{"compound": "ZnTe", "space_group": "F-43m", "system": "P on Zn's site, charge +1, no free-carrier scattering", "method": "PBEsol (partly with r2SCAN force constants) + T-matrix and Boltzmann transport", "remark": "the same calculation in r2SCAN missed its lab check on dopants that give free carriers; the defect's scattering is probably a little low; from a small supercell, whose images affect the defect strongly", "lattice thermal conductivity at 300 K (1e17 defects/cm³) [W/(m K)]": 21.4, "lattice thermal conductivity at 300 K (1e18 defects/cm³) [W/(m K)]": 19.9, "lattice thermal conductivity at 300 K (1e19 defects/cm³) [W/(m K)]": 14.2, "lattice thermal conductivity at 300 K (1e20 defects/cm³) [W/(m K)]": 7.58, "lattice thermal conductivity at 300 K (1e21 defects/cm³) [W/(m K)]": 2.98}
{"compound": "beta-Ga2O3", "space_group": "C2/m", "system": "K on Ga's site, octahedral Ga site, charge -2, no free-carrier scattering, 1e20 defects/cm³, averaged over directions", "method": "PBEsol (partly with r2SCAN force constants) + T-matrix and Boltzmann transport", "remark": "the same calculation in r2SCAN missed its lab check on dopants that give free carriers; the defect's scattering is probably a little low", "lattice thermal conductivity at 300 K (free paths limited by boundaries to 20 nm) [W/(m K)]": 4.87, "lattice thermal conductivity at 300 K (free paths limited by boundaries to 100 nm) [W/(m K)]": 7.36, "lattice thermal conductivity at 300 K (free paths limited by boundaries to 1000 nm) [W/(m K)]": 10.8}
{"compound": "MgO", "system": "Pd_Mg defect, neutral charge state, spin moment 2 μB, defect density 1×10²⁰ cm⁻³", "method": "r2SCAN + T-matrix and Boltzmann transport", "remark": "this method missed its lab check; leaves out scattering by the defect's spin or reorientation", "lattice thermal conductivity at 300 K (with only the defect's mass change) [W/(m K)]": 44.0, "lattice thermal conductivity at 300 K (with only the defect's force-constant change) [W/(m K)]": 48.9}
{"compound": "cubic BN", "system": "Ti_i defect, charge-neutral", "method": "r2SCAN + T-matrix and Boltzmann transport", "remark": "this method missed its lab check", "lattice thermal conductivity at 300 K (1e17 defects/cm³) [W/(m K)]": 811, "lattice thermal conductivity at 300 K (1e18 defects/cm³) [W/(m K)]": 779, "lattice thermal conductivity at 300 K (1e19 defects/cm³) [W/(m K)]": 598, "lattice thermal conductivity at 300 K (1e20 defects/cm³) [W/(m K)]": 270, "lattice thermal conductivity at 300 K (1e21 defects/cm³) [W/(m K)]": 91.0}
{"compound": "Si", "system": "Br_Si defect, defect charge +2, spin moment 1 μB, phonon-electron scattering not included", "method": "PBEsol (partly with r2SCAN force constants) + T-matrix and Boltzmann transport", "remark": "the same calculation in r2SCAN missed its lab check on dopants that give free carriers; leaves out scattering by the defect's spin or reorientation; from a small supercell, whose images affect the defect strongly", "lattice thermal conductivity at 300 K (1e17 defects/cm³) [W/(m K)]": 131, "lattice thermal conductivity at 300 K (1e18 defects/cm³) [W/(m K)]": 125, "lattice thermal conductivity at 300 K (1e19 defects/cm³) [W/(m K)]": 99.9, "lattice thermal conductivity at 300 K (1e20 defects/cm³) [W/(m K)]": 53.1}
{"compound": "ZnInGaO4", "space_group": "R3m", "system": "Pb on Zn's site, ordered model, charge +2, no free-carrier scattering, 1e20 defects/cm³, averaged over directions", "method": "PBEsol (partly with r2SCAN force constants) + T-matrix and Boltzmann transport", "remark": "the same calculation in r2SCAN missed its lab check on dopants that give free carriers; the defect's scattering is probably a little low; the real, disordered material conducts heat much less well", "lattice thermal conductivity at 300 K (with only the defect's force-constant change) [W/(m K)]": 20.0}
{"compound": "4H-SiC", "space_group": "P63mc", "system": "Cl on C's site, 4H polytype, hexagonal (h) C site, neutral, 1 unpaired electron, averaged over directions", "method": "PBEsol (partly with r2SCAN force constants) + T-matrix and Boltzmann transport", "remark": "the same calculation in r2SCAN missed its lab check; leaves out scattering by the defect's spin or reorientation; from a small supercell, whose images affect the defect strongly", "lattice thermal conductivity at 300 K (1e17 defects/cm³) [W/(m K)]": 424, "lattice thermal conductivity at 300 K (1e18 defects/cm³) [W/(m K)]": 412, "lattice thermal conductivity at 300 K (1e19 defects/cm³) [W/(m K)]": 337, "lattice thermal conductivity at 300 K (1e20 defects/cm³) [W/(m K)]": 189, "lattice thermal conductivity at 300 K (1e21 defects/cm³) [W/(m K)]": 85.9}
{"compound": "GaSb", "system": "Fe_Ga defect, charge state -1, 4 unpaired electrons, free-carrier scattering neglected, defect concentration 1 × 10²⁰ cm⁻³", "method": "r2SCAN + T-matrix and Boltzmann transport", "remark": "this method missed its lab check on dopants that give free carriers; the defect's scattering is probably a little low; leaves out scattering by the defect's spin or reorientation", "lattice thermal conductivity at 300 K (with only the defect's force-constant change) [W/(m K)]": 23.6}